Calculated properties

compound & symmetry & case & functional & remark & result \\
\hline
reaction HfCpCl2* → HfCpCl* + Cl* on Hf/N-terminated HfN(100) & - & - & rev-vdW-DF2 & this method puts whole depositions too far uphill & surface reaction energy ΔE, each adsorbate in its own cell 0.04 eV \\
GaN:Ca (P6₃mc) with [Ca] = 6.1×10²⁰ cm⁻³ (1.39% of Ga sites) & - & neutral dopants arranged periodically, fixed undoped r2SCAN cell, without spin-orbit interaction & TASK on r²SCAN geometries & not checked against measurements; its carriers are neither clearly free nor bound & ΔE_CBM (doped minus undoped, host cores aligned) 0.054 eV; Bloch character retained by the conduction band edge 98 %; Ca-projected weight of the conduction-band edge 0.1 %; CBM exchange splitting ΔEex (minority − majority) 0.004 eV \\
reaction Ir(EtCp)(chd)* → Ir(EtCp)* + chd* on Ir(111) precovered with 5.6 NH per nm² & - & 1.61 nm² cell, chd: 1,3-cyclohexadiene & optB88-vdW//rev-vdW-DF2 & the same calculation in rev-vdW-DF2 missed its lab check on clean surfaces' barriers; the layer rearranges into a lower form than its reference; the surface itself rearranges; counts from the reactant's rearranged layer; the top may be too high, as its layer is in a higher form than the reactant's; the search may have missed a lower arrangement of the layer; DFT didn't follow the whole path & forward activation barrier from the adsorbed reactant 2.03 eV \\
initially clean Al(110) with 6.7 F atoms added per nm² & - & recoil ejection of F from the surface, F knocked outward at 0° to the surface normal, no atom higher, 1 F-Al bond to the substrate, 0.90 nm² supercell at 0 K & r²SCAN molecular dynamics & this method missed its lab check on differences between elements' cohesive energies; from the kinematics of one elastic head-on hit from behind, so not a sputtering threshold & minimum incident He ion energy to reach the recoil threshold 14.1 eV; minimum incident Ne ion energy to reach the recoil threshold 8.11 eV; minimum incident Ar ion energy to reach the recoil threshold 9.27 eV; minimum incident Kr ion energy to reach the recoil threshold 13.4 eV; minimum incident Xe ion energy to reach the recoil threshold 18.3 eV; electron beam energy at the knock-on threshold 65.9 keV \\
a free-standing (112) film of 8 cation layers cut from tetragonal (P42/nmc) HfO2 & - & indexed on a 3.6 × 3.6 × 5.2 Å cell, with 3 × (O replaced by 2 F) on each face per 36 Å² cell & r²SCAN+rVV10 & not checked against measurements; it may have no barrier to the lower form; only metastable & size of the in-plane polar shift between the cation and anion sublattices in the middle of the film 0.084 Å; size of the out-of-plane polar shift between the cation and anion sublattices in the middle of the film 0.016 Å \\
pristine C54 TiSi2(001) & - & surface Si atom (bonded to 2 Si and 4 Ti, and to C of the adsorbate; 0.1 Å below the adsorbate-free surface's top heavy atom) beside intact adsorbed CH2, at a coverage of 0.64/nm² & PBEsol ΔSCF on r²SCAN+rVV10 geometries & its lab check passed, but had no case like this; the thin slab distorts; the surface is metastable, as it has a lower form & binding energy of the Si 2p3/2 photoemission line (zero at the Fermi level, calibrated using one measured line) 99.59 eV; silicon 2p3/2 core-electron binding energy shift (ΔCEBE) from the same level in the substrate 0.44 eV \\
Ti(OiPr)4 adsorbed on W(110), with half a layer of O in threefold hollows (2×1) & - & not dissociated, surface concentration 0.59E14 cm-2 & r²SCAN+rVV10 & - & surface deformation energy 0.74 eV; adsorbate deformation energy 1.58 eV; interaction energy between the deformed adsorbate and the deformed surface -4.80 eV; nonlocal vdW term of the adsorption energy -1.42 eV \\
CH2C(O)CHC(CH2)O(a) → CH2C(O)CHC(CH)O(a) + H(a) on the Rh(100) facet & - & - & r²SCAN+rVV10//rev-vdW-DF2 & not checked against measurements & surface reaction energy ΔE, each adsorbate in its own cell 0.24 eV \\
the gas-phase ion-pair formation e⁻ + YCl2(OtBu) → YCl2⁻ + OtBu⁺ (rearranged) + e⁻ & - & - & CCSD(T)//ωB97X-D3(BJ) & not checked against measurements & reaction threshold energy from thermochemistry at 0 K 9.60 eV \\
single H substituting for one O in amorphous Sn–Zn oxide of composition Sn:Zn = 2:1 & - & - & HISS & a learned potential made the glass; not checked against measurements; in r2SCAN it would probably ionise first at some sites & standard deviation among sites of the lowest single-hop barrier for hydrogen hopping from a metal to a hydroxyl, charge state +1 0.64 eV \\
oxidation of the Si–Ge bond in the SiGe cluster model SiH2(GeH3)-GeH3 by H2O2 in aqueous solution & - & one-step oxidation, [etchant] = 1 M, 4 extra explicit H2O & LC-ωPBE-D3(BJ)/SMD//B3LYP-D4 & this method missed its lab check; the change with temperature is unreliable; ωB97M-V's barriers for Ge and SiGe are far above those from measured etch rates & log10(k_Eyring/s⁻¹) per bond at 80 °C with 1 mol/L etchant -10.4 \\
the reaction CH2NH2* → CHNH2* + H* on Al/Cu-terminated η2-CuAl(001) (axes b < c < a) & - & - & r²SCAN+rVV10//rev-vdW-DF2 & the same calculation in rev-vdW-DF2 missed its lab check; a much lower path may exist & forward activation barrier from the adsorbed reactant 1.86 eV \\
hydroxylated bixbyite In2O3(111), with 3.4 bridging OH per nm² & - & N atom (in C6H18N3Ti; bonded to 2 C and Ti) of the adsorbed product of the step O-H* + Ti(NMe2)4 → O-Ti(NMe2)3* + HNMe2, coverage 0.56 per nm² & PBEsol ΔSCF on r²SCAN+rVV10 geometries & not checked against measurements; the product may have lower forms & N 1s core-level shift with respect to N bound to 2 C and Ti in gaseous Ti(NMe2)4 -0.28 eV \\
O vacancy decorated with NH near the interface of amorphous ZrO2 on amorphous Al2O3 & - & a-Al2O3 side of interface 1, d = 0.1 Å & HSE06 & one site in one model; includes a wider rearrangement of the stack; a lower structure may be missing; not checked against measurements & energy released on binding a free NH radical (positive if bound), charge +2 throughout 1.93 eV; binding energy of NH relative to the isolated radical (Fermi energy at the a-ZrO2 valence-band maximum, positive if favourable) 1.93 eV; binding energy with respect to the gas-phase NH radical (positive when bound) for a Fermi level in the middle of the amorphous ZrO2 band gap 3.68 eV \\
MgZnSe2 & P-4m2, #115 & substitutional Al impurity at the Zn site, atomically ordered alloy & r²SCAN+rVV10 with HSE06 band edges & this method missed its lab check & upper limit of the stable charge-state range 1 e; lowest thermodynamically stable charge state 0.00 e \\
(0001)-oriented AlN with three-quarters of a monolayer of fluorine atoms, referenced to the topmost aluminum layer & - & Cl atom (bonded to H, and to Al of the surface; donating an H bond to F) of intact adsorbed HCl, at a coverage of 1.00/nm² & PBEsol ΔSCF on r²SCAN+rVV10 geometries & not checked against measurements; the slab has an unscreened polarization field; at best metastable, as a reacted form is lower; a bond of the surface opens & Cl 2p3/2 XPS chemical shift referenced to the Cl atom bonded to H in the free HCl molecule -0.80 eV \\
Si & - & complex formed by a Zn substitutional and a Cu interstitial defect, μ_tot(q = +1) = 2 μB, μ_tot(q = 0) = 1 μB & DD-r²SCAN & the spin is unsure; from an extrapolated curve; such values missed their lab check & Franck–Condon energy EFC in final charge state +1, from the ground-state geometry of initial charge state 0 0.08 eV; Huang–Rhys factor in charge state +1, starting from the geometry of charge state 0 4.0 \\
normal-density amorphous SiO2 generated by bond switching & - & reaction Si-O + H2 → Si-H + H-O of one molecule with one Si-O bond, attack at the Si of one SiO4 unit, 1.64 Å bond picked for low final-state energy, leaving O shared by 2 Si with a bridging angle of 143° & PBE0-D3(BJ) on r²SCAN+rVV10 geometries & not checked against measurements; the glass is a bond-switching model & reactant complex energy with respect to the isolated molecule and the empty glass -0.15 eV \\
hafnon (HfSiO4) & - & complex formed by a substitutional B impurity at the Si site and a substitutional La impurity at the Hf site, most stable configuration of each charge state & HSE06 & the pair may not be bound; not checked against measurements & lowest eigenvalue of the elastic dipole tensor in charge state -2, with the Fermi level at the VBM (positive for lattice expansion) 15.0 eV; second-largest principal value of the elastic dipole tensor Pij at q = -2 with the Fermi level at the valence band edge (positive sign for expansion) 17.5 eV; maximum principal elastic dipole, charge -2, EF − E_VBM = 0 (positive for expansion) 17.8 eV \\
formation of HCl and SiF3(OSiH3) from SiF3(SiH3) and HOCl in aqueous solution & - & 1 mol dm⁻³ in pure water, undissociated forms, no explicit solvent & PBE0-D3(BJ)/SMD//B3LYP-D4 & checked against only a few measurements & Gibbs free energy of reaction at 25 °C -427.0 kJ mol⁻¹ \\
antiparallel bilayer of CdI2-type ZnBr2 on GaSe in AbbA CbA stacking & - & bottom-up stacking notation, uppercase anions, strained into a commensurate 1×1 cell & HSE06 on r²SCAN+rVV10 geometries & not checked against measurements & E_VBM − E_vac (top-side vacuum, k at 0.21 of Γ→K) -6.219 eV; layer 1 character of the valence-band maximum (bottom layer = 1) 96 %; layer 2 character of the valence-band maximum (bottom layer = 1) 4 %; M-valley conduction band edge Ec relative to the vacuum level on the upper side -3.310 eV; contribution of layer 1 from the bottom to the conduction band minimum 68 %; contribution of layer 2 from the bottom to the conduction band minimum 32 % \\
a-InGaZnO (In:Ga:Zn = 1:4:1) & - & Ga atom (bonded to 4 O; 2.69 Å from the defect) at interstitial H (charge -1; as a hydroxyl; nearest metals Ga at 2.3 Å, Ga at 2.4 Å, Ga at 2.6 Å, Ga at 2.7 Å and Ga at 2.8 Å) & LAK on r²SCAN geometries & such values missed their lab check; a learned potential made the glass; metals trap two of the electrons, and in HSE06 such forms are almost never as stable as charge +1; includes a lasting rearrangement of the glass & ⁷¹Ga quadrupolar coupling constant C_Q 18.5 MHz \\
a free-standing (101) film of 8 cation layers cut from polar orthorhombic (Pca21) ZrO2 & - & polar axis c, with 3 NH3 taken up on each face per 37 Å² cell & r²SCAN+rVV10 & not checked against measurements; it may have no barrier to the lower form; only metastable & relative change in interlayer spacing from the bulk value for cation layers 5 and 6 (layer 1 at the positive face of the polarisation) 2.0 % \\
the aqueous cleavage of the Si-N bond of Si(NH2)2(OH)-NHSiH3 (a cluster model of silicon nitride) by HF2⁻ & - & no further explicit waters, etchant at 1 mol/L, associative path & r²SCAN-D4/SMD//B3LYP-D4 & this method missed its lab check; the change with temperature is unreliable; probably overstates the barrier, as another protonated group would leave first; with so few waters the barrier may be far off; ωB97M-V's Si-N barriers are far below those from measured etch rates & log10(k_Eyring/s⁻¹) per bond at 80 °C with 1 mol/L etchant 1.6 \\